Simulation summary

Calculations on Mo on Al's site in wurtzite AlN (P63mc) (charge -1, spin 2, about C1 symmetry, nucleus: Al with 4 N at 1.86 to 1.91 Å, 3.17 Å from the atom with the most spin) with PBEsol on HSE06 geometries (remark: the sign means little, as η is near 1) yield an e²qQ/h of ²⁷Al of -3.27 MHz.

With DD-PBE0 on HSE06 geometries, we obtain for a pair made of N at the O position and F at the O position (N_O–F_O) in alpha-aluminum(III) oxide (charge +1, spin 1/2, about C1 symmetry, nucleus: Al with 5 O at 1.87 to 1.99 Å and 1 N at 1.93 Å, 1.93 Å from the atom with the most spin) an e²qQ/h of ²⁷Al of -3.48 MHz and an atomic spin population (Voronoi partitioning) of 0.005 electrons.